Computed values

We ran harmonic transition-state theory on rev-vdW-DF2 on the elementary step NH₃* + O* → NH₂* + OH* on Pt(111) (remark: this method missed its lab check on barriers; the saddle is mainly another motion than the bond's breaking) and found that its log10 of the forward rate constant in site⁻¹ s⁻¹ at 200 °C and unit coverages is -5.7, its log10 of the forward rate constant in site⁻¹ s⁻¹ at 300 °C and unit coverages is -2.3, its log10 of the forward rate constant in site⁻¹ s⁻¹ at 400 °C and unit coverages is 0.0 and its log10 k_b (s⁻¹ per site, unit coverages) at 300 °C is 3.7. We ran harmonic transition-state theory on RPBE//rev-vdW-DF2 on the reaction Si3H8* → SiH3SiH2* + SiH3* on Si-terminated IrSi(011) (axes b < a < c) precovered with 2.5 CH2CHCH2 per nm² (cell cross-section 1.57 nm^2) (remark: it may split as it lands; the layer rearranges into a higher form than its reference, and a lower one may exist; the path may rise further; only an estimate, as no saddle converged; further bonds break past the saddle; the reactant is unbound in this method, so this means little) and found that its log₁₀ of the forward rate constant k_f (s⁻¹) at 200 °C is -7.1, its log₁₀ of the forward rate constant k_f (s⁻¹) at 300 °C is -3.8 and its log₁₀ of the forward rate constant k_f (s⁻¹) at 400 °C is -1.5. When H₂O* + I* → HI* + OH* on Mo(321) (6.3 I/nm² precoverage) (cell cross-section 1.11 nm^2) is calculated with harmonic transition-state theory on RPBE//rev-vdW-DF2, the log10 of the forward rate constant in site⁻¹ s⁻¹ at 200 °C and unit coverages is -3.3, the log10 of the forward rate constant in site⁻¹ s⁻¹ at 300 °C and unit coverages is -0.7 and the log10 of the forward rate constant in site⁻¹ s⁻¹ at 400 °C and unit coverages is 1.2. We ran harmonic transition-state theory on rev-vdW-DF2 on CH₂C(O)CHC(O)O(a) → CHC(O)CHC(O)O(a) + H(a) on the Rh(100) facet (remark: this method missed its lab check on barriers) and found that its log₁₀ of the forward rate constant k_f (s⁻¹) at 200 °C is 6.1, its log₁₀ of the forward rate constant k_f (s⁻¹) at 300 °C is 7.4, its log₁₀ of the forward rate constant k_f (s⁻¹) at 400 °C is 8.2 and its log10 k_b (s⁻¹ per site, unit coverages) at 300 °C is 8.2. We ran harmonic transition-state theory on RPBE//rev-vdW-DF2 on SiH₂Cl₂(a) → SiH₂Cl(a) + Cl(a) on Si-terminated t-WSi₂(112) predosed to a coverage of 18.5 W atoms/nm² (cell cross-section 1.24 nm^2) (remark: the surface itself rearranges; an adsorbed state may be short-lived; it may split as it lands; the layer is metastable; only an estimate, as no saddle converged; further bonds break past the saddle) and found that its log₁₀ of the forward rate constant k_f (s⁻¹) at 200 °C is 12.3, its log₁₀ of the forward rate constant k_f (s⁻¹) at 300 °C is 12.4 and its log₁₀ of the forward rate constant k_f (s⁻¹) at 400 °C is 12.4. When the reaction Ni(CO)3* → Ni(CO)2* + CO* on Al-terminated NiAl(100) is calculated with harmonic transition-state theory on optB88-vdW//rev-vdW-DF2 (remark: the same calculation in rev-vdW-DF2 missed its lab check on barriers), the log₁₀ of the forward rate constant k_f (s⁻¹) at 200 °C is 12.4, the log₁₀ of the forward rate constant k_f (s⁻¹) at 300 °C is 12.4, the log₁₀ of the forward rate constant k_f (s⁻¹) at 400 °C is 12.5 and the log10 k_b (s⁻¹ per site, unit coverages) at 300 °C is 1.1. When the reaction Ni(iPr-amd)2* → Ni(iPr-amd)* + iPr-amd* on Ni/Si-terminated NiSi(010) (axes b < a < c) (iPr-amd: N,N'-diisopropylacetamidinate) is calculated with harmonic transition-state theory on RPBE//rev-vdW-DF2 (remark: the surface itself rearranges; may include a sideways shift of the top layer, which this method favours), the log₁₀ of the forward rate constant k_f (s⁻¹) at 200 °C is 2.6, the log₁₀ of the forward rate constant k_f (s⁻¹) at 300 °C is 4.2 and the log₁₀ of the forward rate constant k_f (s⁻¹) at 400 °C is 5.3. When the reaction P(CH3)3* → P(CH3)2* + CH3* on Al/Cu-terminated θ-CuAl2(101) is calculated with harmonic transition-state theory on rev-vdW-DF2 (remark: this method missed its lab check on barriers), the log₁₀ of the forward rate constant k_f (s⁻¹) at 200 °C is -6.0, the log₁₀ of the forward rate constant k_f (s⁻¹) at 300 °C is -2.7, the log₁₀ of the forward rate constant k_f (s⁻¹) at 400 °C is -0.4, the log10 k_b (s⁻¹ per site, unit coverages) at 300 °C is -4.5 and the log10 of the reaction probability per gas-surface collision at 300 °C is -9.1. When the reaction Ta(CH₃)₃Cl₂* → Ta(CH₃)₂Cl₂* + CH₃* on Si-terminated TaSi₂(10-12) precovered with 6.5 CH₃ per nm² (cell cross-section 1.53 nm^2) is calculated with harmonic transition-state theory on rev-vdW-DF2 (remark: this method missed its lab check on clean surfaces' barriers; the surface itself rearranges; the layer rearranges into a higher form than its reference, and a lower one may exist; may be too fast, as any rise to the separated fragments isn't counted), the log₁₀ of the forward rate constant k_f (s⁻¹) at 200 °C is -6.0, the log₁₀ of the forward rate constant k_f (s⁻¹) at 300 °C is -3.5, the log₁₀ of the forward rate constant k_f (s⁻¹) at 400 °C is -1.8 and the log10(reaction probability per collision from the gas) at 300 °C, site blocking by the layer ignored is -17.0. We ran harmonic transition-state theory on rev-vdW-DF2 on the reaction Ru(EtCp)(dmpd)* → Ru(EtCp)* + dmpd* on Ru(10-15) precovered with 1.2 dmpd per nm² (1.69 nm² cell, dmpd: 2,4-dimethylpentadienyl) (remark: this method missed its lab check on clean surfaces' barriers; may be too fast, as any rise to the separated fragments isn't counted) and found that its log₁₀ of the forward rate constant k_f (s⁻¹) at 200 °C is 11.3, its log₁₀ of the forward rate constant k_f (s⁻¹) at 300 °C is 11.7, its log₁₀ of the forward rate constant k_f (s⁻¹) at 400 °C is 11.9 and its log10(reaction probability per collision from the gas) at 300 °C, site blocking by the layer ignored is 0.0. We ran harmonic transition-state theory on optB88-vdW//rev-vdW-DF2 on the reaction Ni(CH3CH(CH3)NCHCHNC(CH3)CH3)(iPr-dad)* → Ni(iPr-dad)* + CH3CH(CH3)NCHCHNC(CH3)CH3* on Ni(111) (iPr-dad: 1,4-diisopropyl-1,4-diazabutadiene) (remark: the same calculation in rev-vdW-DF2 missed its lab check on barriers; close to its periodic image, so may depend on the cell's size; the saddle has no imaginary mode on a rigid slab) and found that its log₁₀ of the forward rate constant k_f (s⁻¹) at 200 °C is 1.4, its log₁₀ of the forward rate constant k_f (s⁻¹) at 300 °C is 3.4 and its log₁₀ of the forward rate constant k_f (s⁻¹) at 400 °C is 4.9. When the elementary step O₃(ad) → O₂(ad) + O(ad) on acac-modified Ir(111) (ligand density 1.9 nm⁻²) (1.61 nm² cell, acac: acetylacetonate) is calculated with harmonic transition-state theory on rev-vdW-DF2 (remark: this method missed its lab check on clean surfaces' barriers; an adsorbed state may be short-lived; it may split as it lands; no saddle was found on the path), the log₁₀ of the forward rate constant k_f (s⁻¹) at 200 °C is 13.0, the log₁₀ of the forward rate constant k_f (s⁻¹) at 300 °C is 13.1 and the log₁₀ of the forward rate constant k_f (s⁻¹) at 400 °C is 13.1. When the reaction ZrBr₄* + AlCl₃* → AlBrCl₃* + ZrBr₃* on Al-terminated D023-ZrAl₃(110) is calculated with harmonic transition-state theory on r²SCAN+rVV10//rev-vdW-DF2 (remark: the same calculation in rev-vdW-DF2 missed its lab check on barriers; a lower path, on which other bonds change too, may exist; a reactant or product has no intact minimum), the log10 of the forward rate constant in site⁻¹ s⁻¹ at 200 °C and unit coverages is -12.6, the log10 of the forward rate constant in site⁻¹ s⁻¹ at 300 °C and unit coverages is -8.1 and the log10 of the forward rate constant in site⁻¹ s⁻¹ at 400 °C and unit coverages is -5.0. We ran harmonic transition-state theory on rev-vdW-DF2 on the bond-breaking step that turns adsorbed CHCHCC into adsorbed CCHCC plus hydrogen adatom on Al/Ru-terminated RuAl(110) (remark: this method missed its lab check on barriers) and found that its log₁₀ of the forward rate constant k_f (s⁻¹) at 200 °C is 6.7, its log₁₀ of the forward rate constant k_f (s⁻¹) at 300 °C is 7.8, its log₁₀ of the forward rate constant k_f (s⁻¹) at 400 °C is 8.7 and its log10 k_b (s⁻¹ per site, unit coverages) at 300 °C is 7.1. We ran harmonic transition-state theory on rev-vdW-DF2 on the reaction Al(C2H5)F2* → AlF2* + C2H5* on Al-terminated Ni2Al3(10-11) (remark: this method missed its lab check on barriers) and found that its log₁₀ of the forward rate constant k_f (s⁻¹) at 200 °C is 6.9, its log₁₀ of the forward rate constant k_f (s⁻¹) at 300 °C is 7.9, its log₁₀ of the forward rate constant k_f (s⁻¹) at 400 °C is 8.6, its log10 k_b (s⁻¹ per site, unit coverages) at 300 °C is 9.6 and its log10 of the reaction probability per gas-surface collision at 300 °C is 0.0. When dissociation of adsorbed SiH₄ into SiH₃* and H* on Si-terminated NiSi₂(111) bearing 7.8 CO per nm² (cell cross-section 1.15 nm^2) is calculated with harmonic transition-state theory on optB88-vdW//rev-vdW-DF2 (remark: the same calculation in rev-vdW-DF2 missed its lab check on clean surfaces' barriers; the surface itself rearranges; the layer rearranges into a lower form than its reference; an adsorbed state may be short-lived; the layer has a lower arrangement that the search missed; counts from the reactant's rearranged layer; the top may be too high, as its layer is in a higher form than the reactant's; the layer is metastable; only an estimate, as no saddle converged), the log₁₀ of the forward rate constant k_f (s⁻¹) at 200 °C is 5.1, the log₁₀ of the forward rate constant k_f (s⁻¹) at 300 °C is 6.3 and the log₁₀ of the forward rate constant k_f (s⁻¹) at 400 °C is 7.2. When the reaction SiH3N(CH3)2* → SiH2N(CH3)2* + H* on Ru/Si-terminated CsCl-type RuSi(110) precovered with 7.2 Cl per nm² (0.97 nm² cell) is calculated with harmonic transition-state theory on r²SCAN+rVV10//rev-vdW-DF2 (remark: the same calculation in rev-vdW-DF2 missed its lab check on clean surfaces' barriers; the surface itself rearranges; the layer rearranges into a higher form than its reference, and a lower one may exist; the barrier may be too high, as the path starts above the reactants' lowest state; may be too fast, as any rise to the separated fragments isn't counted), the log₁₀ of the forward rate constant k_f (s⁻¹) at 200 °C is 8.9, the log₁₀ of the forward rate constant k_f (s⁻¹) at 300 °C is 9.7 and the log₁₀ of the forward rate constant k_f (s⁻¹) at 400 °C is 10.2. When the reaction SiI2* → SiI* + I* on Si-terminated NbSi2(10-12) precovered with 15.6 Si per nm² (1.53 nm² cell) is calculated with harmonic transition-state theory on RPBE//rev-vdW-DF2 (remark: the surface itself rearranges; the layer rearranges into a lower form than its reference; an adsorbed state may be short-lived; the layer has a lower arrangement that the search missed; the layer is metastable), the log₁₀ of the forward rate constant k_f (s⁻¹) at 200 °C is 12.1, the log₁₀ of the forward rate constant k_f (s⁻¹) at 300 °C is 12.2, the log₁₀ of the forward rate constant k_f (s⁻¹) at 400 °C is 12.3 and the log10 k_b (s⁻¹ per site, unit coverages) at 300 °C is 7.4. When SiCl₃CH₃* → SiCl₂CH₃* + Cl* on the Si/Ti-terminated C54-TiSi₂(131) surface (lattice parameters a < b < c) is calculated with harmonic transition-state theory on RPBE//rev-vdW-DF2, the log₁₀ of the forward rate constant k_f (s⁻¹) at 200 °C is 8.1, the log₁₀ of the forward rate constant k_f (s⁻¹) at 300 °C is 8.8, the log₁₀ of the forward rate constant k_f (s⁻¹) at 400 °C is 9.4, the log10 k_b (s⁻¹ per site, unit coverages) at 300 °C is -7.3 and the log10 of the reaction probability per gas-surface collision at 300 °C is -8.1. When the dissociation of adsorbed SiH₂CH₃ into adsorbed SiHCH₃ and H on Mo/Si-terminated tetragonal MoSi₂(110) is calculated with harmonic transition-state theory on rev-vdW-DF2 (remark: this method missed its lab check on barriers), the log₁₀ of the forward rate constant k_f (s⁻¹) at 200 °C is 11.0, the log₁₀ of the forward rate constant k_f (s⁻¹) at 300 °C is 11.4, the log₁₀ of the forward rate constant k_f (s⁻¹) at 400 °C is 11.6 and the log10 k_b (s⁻¹ per site, unit coverages) at 300 °C is 7.7. We ran harmonic transition-state theory on rev-vdW-DF2 on the reaction AlH(acac)* → Al(acac)* + H* on Al/Cu-terminated η2-CuAl(001) (axes b < c < a) (acac: acetylacetonate) (remark: this method missed its lab check on barriers) and found that its log₁₀ of the forward rate constant k_f (s⁻¹) at 200 °C is 1.7, its log₁₀ of the forward rate constant k_f (s⁻¹) at 300 °C is 3.7, its log₁₀ of the forward rate constant k_f (s⁻¹) at 400 °C is 5.2 and its log10 k_b (s⁻¹ per site, unit coverages) at 300 °C is 8.2. When the reaction HfCpCl* → HfCl* + (Cp)* on Hf/N-terminated HfN(100) is calculated with harmonic transition-state theory on r²SCAN+rVV10//rev-vdW-DF2 (remark: the same calculation in rev-vdW-DF2 missed its lab check on barriers; only an estimate, as no saddle converged), the log₁₀ of the forward rate constant k_f (s⁻¹) at 200 °C is -6.2, the log₁₀ of the forward rate constant k_f (s⁻¹) at 300 °C is -2.7, the log₁₀ of the forward rate constant k_f (s⁻¹) at 400 °C is -0.2 and the log10 k_b (s⁻¹ per site, unit coverages) at 300 °C is 6.6. We ran harmonic transition-state theory on optB88-vdW//rev-vdW-DF2 on the reaction cyclo[CH₂CH₂CH₂CHCH]* → cyclo[CH₂CH₂CHCHCH]* + H* on Si-terminated HfSi(210) (axes b < c < a) (remark: the same calculation in rev-vdW-DF2 missed its lab check on barriers) and found that its log₁₀ of the forward rate constant k_f (s⁻¹) at 200 °C is 3.5, its log₁₀ of the forward rate constant k_f (s⁻¹) at 300 °C is 5.0, its log₁₀ of the forward rate constant k_f (s⁻¹) at 400 °C is 6.0, its log10 k_b (s⁻¹ per site, unit coverages) at 300 °C is 9.3 and its log10 of the reaction probability per gas-surface collision at 300 °C is -3.5. We ran harmonic transition-state theory on r²SCAN+rVV10//rev-vdW-DF2 on the reaction Ti(CH3)2(Cp)* → Ti(CH3)(Cp)* + CH3* on Si/Ti-terminated Ti5Si3(0001) (remark: the same calculation in rev-vdW-DF2 missed its lab check on barriers; run without spin, with rev-vdW-DF2's change with spin added; the program warned about an electronic state; the barrier may be far too high, as the path may not begin at the reactant's lowest pose) and found that its log₁₀ of the forward rate constant k_f (s⁻¹) at 200 °C is 7.1, its log₁₀ of the forward rate constant k_f (s⁻¹) at 300 °C is 8.0, its log₁₀ of the forward rate constant k_f (s⁻¹) at 400 °C is 8.6 and its log10 k_b (s⁻¹ per site, unit coverages) at 300 °C is 0.8.